{"formula": "Cl atom loss from gaseous MoCl₅(AsH₃) to form MoCl₄(AsH₃)", "xc": "ωB97M-V//ωB97X-D3(BJ)", "remark": "not checked against measurements", "BDE at 0 K [eV]": 1.62}